vdW-DF3-opt1 predicts that tetragonal V₅Te₂ [I4/mmm] has a formation energy from the elements of -0.10 eV per atom.